DFT results

palladium impurity at the CSL Σ5 (210)[001] symmetric tilt boundary in fcc copper, 1 solute atom per 0.86 nm² / r2SCAN (remark: only its sign was checked against measurements) / Rice-Wang ΔW_sep per solute, most favorable free-surface site on either side of the fracture (< 0 embrittling): 0.24 eV / Δ(2γ_int), solute at its most stable site on either fracture surface: 0.04 J/m²
bare tungsten(110), reaction Mo(CO)6 → Mo(CO)5* + CO* at a full inhibitor layer of N,N-dimethylaniline (bound by PhNMe2 → C8H10N* + ½ H2; 2.0 per nm²), 10 Pa gas pressure, 1.48 nm² cell / transition-state theory on rev-vdW-DF2//r2SCAN+rVV10 (remark: not checked against measurements; with estimated vibrations) / Arrhenius activation energy referenced to the adsorbed state at 250 °C: 0.54 eV / log10 of the rate constant from the adsorbed state in s⁻¹ at 250 °C: 7.9 / log10 kr (reverse reaction, kr in s⁻¹) at 250 °C: -5.9 / log10 of the reaction probability at 250 °C: -8.0
Cl⁺ fragment ion production via e⁻ + MoOCl3 → MoOCl2 + Cl⁺ + 2e⁻ in the gas phase / ωB97M-V//ωB97X-D3(BJ) (remark: not checked against measurements) / minimum energy thermochemically required for the reaction at 0 K: 16.20 eV
reaction cyclo[CH2CH2CH2CH2CHCH]* → cyclo[CH2CH2CH2CHCHCH]* + H* on Si-terminated C49-TiSi2(021) (axes a < c < b) / r2SCAN+rVV10//rev-vdW-DF2 (remark: not checked against measurements; the surface itself rearranges) / reaction energy relative to isolated adsorbed species, without coadsorbate interactions: 0.12 eV
an extra Si atom in amorphous TiSi, relaxed from the largest voids, mean over sites / r2SCAN (remark: a learned potential made the glass) / Bader charge of Si at rest: -0.89 e / Bader volume of Si at its equilibrium site: 17.2 Å³ / magnetic moment on Si at its relaxed site: 0.0 Bohr magnetons / dNN of Si at its relaxed site: 2.30 Å
polar Pca2₁ phase of HfO2 with 6.25 cat.% Y and 6.25 cat.% Nb, film orientation (001), -2% biaxial strain, Hf28Y2Nb2O64 simulation cell, one quasi-random structure / r2SCAN+rVV10 / V per cation: 32.43 Å³ / average polar anion displacement relative to the fluorite structure: 0.299 Å / σ∥ (mean in-plane stress, tensile positive): -10.2 GPa
the gas-phase dissociative ionization e⁻ + SnH3(OiPr) → SnH2(OiPr)⁺ + H + 2 e⁻ / CCSD(T)//ωB97X-D3(BJ) (remark: not checked against measurements) / minimum energy thermochemically required for the reaction at 0 K: 10.27 eV
the gas-phase reaction CrO2Et2 → CrO2HEt + C2H4 / transition-state theory on CCSD(T)//ωB97M-V (remark: not checked against measurements) / log10(k∞/s⁻¹) at 200 °C: -0.9 / log10(k∞/s⁻¹) at 300 °C: 1.6 / log10(k∞/s⁻¹) at 400 °C: 3.4
hydrogenated amorphous silicon carbonitride (SiCN:H) with 21% H (modelled as Si46N32C26H28), one CO molecule, at one cell's lowest site, centred 2.35 Å from the nearest atom of the undisturbed glass, closest contact C to H 2.28 Å / PBE0-D3(BJ) on r2SCAN+rVV10 geometries (remark: not checked against measurements; the glass is a bond-switching model; for the intact gas, which may also react with the glass) / solution energy (relative to the free gas, negative if bound): -0.26 eV
Ru(0001) with one hcp-bound O atom per four top-layer Ru atoms (2×2 periodicity), surface Ru atom (bonded to 9 Ru, and to C of the adsorbate; 1.2 Å below the adsorbate-free surface's top heavy atom) beside intact adsorbed (2,4-dimethylpentadienyl)(ethylcyclopentadienyl)ruthenium, adsorption density 0.99 nm⁻² / PBEsol ΔSCF on r2SCAN+rVV10 geometries (remark: its lab check passed, but had no case like this) / binding energy Eb of the ruthenium 3d5/2 level with respect to the Fermi energy after calibration to one experimental line: 279.64 eV / EB(Ru 3d5/2) − EB(substrate Ru 3d5/2): -0.35 eV
MoSe2 (2H polytype, P63/mmc) containing 5.0×10²⁰ Ta atoms per cm³ on 3.12% of its Mo lattice sites, bulk layered material, ordered neutral dopants, lattice constants fixed at pristine r2SCAN+rVV10 values, SOC neglected / TASK on r2SCAN+rVV10 geometries (remark: not checked against measurements) / energy of the conduction valley at 0.25 of the way from K to H relative to the band edge (undoped host): 0.033 eV / change on doping in the energy of the conduction valley at 0.25 of the way from K to H relative to the band edge: 0.006 eV / depth of the valence valley at K below the valence band edge (undoped host): 0.330 eV / change on doping in the depth of the valence valley at K below the valence band edge: -0.065 eV
wurtzite AlN with Y on 8.33% of the cation sites, (0001) film at +3% biaxial strain, one quasi-random Al44Y4N48 cell, single domain / r2SCAN (remark: not checked against measurements) / stiffness tensor element c11: 312 GPa / stiffness tensor element c12: 102 GPa / stiffness tensor element c13: 106 GPa / stiffness tensor element c33: 260 GPa / stiffness tensor element c44: 122 GPa
TiOsSi in Ima2, r2SCAN structure, axes c < a < b / HSE06 + Boltzmann transport with a constant relaxation time (remark: the same calculation in r2SCAN missed its lab check on Hall coefficients for a constant mean free path; a component's sign depends on the scattering that is assumed; so anisotropic that a polycrystal's value can lie far from the mean) / ordinary low-field Hall coefficient RH for B ∥ a at 295 K (negative for electrons): -12.1 ×10⁻¹⁰ m³/C / low-field Hall coefficient R0 for H ∥ b at T = 295 K: 8.90 ×10⁻¹⁰ m³/C / ordinary weak-field Hall coefficient at 295 K with the field along the c axis (negative for electron-like carriers): -2.19 ×10⁻¹⁰ m³/C / ordinary RH at 295 K (low-field limit, directional average, negative if electron-like): -1.79 ×10⁻¹⁰ m³/C
a-InGaO (In:Ga = 1:2), In atom (neighbours O at 2.13, 2.18, 2.22, 2.25 and 2.26 Å; H at 2.06 Å; nearest metal Ga at 3.08 Å; 2.06 Å from the defect) at an O vacancy holding one H (charge 0; as H on metal; the missing O was bonded to 2 In and 1 Ga; nearest metals Ga at 1.8 Å, In at 2.2 Å, In at 2.3 Å, Ga at 3.0 Å and Ga at 3.4 Å) / r2SCAN (remark: a learned potential made the glass; this form is never the stable one in HSE06) / s-projected atomic spin population (PAW sphere): 0.003 electrons / on-site p spin magnetisation within the PAW radius: 0.005 electrons / local d spin magnetization in the PAW sphere: 0.002 electrons
4H-silicon carbide in P6_3mc, tungsten interstitial (W(i)), M_tot = 1 μ_B at q = +3, M_tot = 0 μ_B at q = +2 / r2SCAN / mass-weighted displacement ΔQ between charge states +3 and +2: 1.66 amu^½ Å / maximum atomic displacement between charge states +3 and +2: 0.10 Å
amorphous oxide with a metal composition of In:Ga:Zn = 1:3:6, Ga atom (neighbours O at 1.82, 1.87, 1.92 and 2.06 Å; H at 1.71 Å; nearest metal Zn at 2.92 Å; 1.71 Å from the defect) at interstitial H (charge -1; as H on metal; nearest metals Ga at 1.7 Å, Zn at 1.8 Å, Ga at 2.2 Å, Ga at 2.6 Å and In at 3.5 Å) / LAK ΔSCF on r2SCAN geometries (remark: not checked against measurements; a learned potential made the glass; usually not the lowest form at this charge; without the cell's charged background, about 0.2 eV higher per unit of positive charge) / Ga 2p core-level binding energy shift relative to the Ga average in the defect-free film: -0.36 eV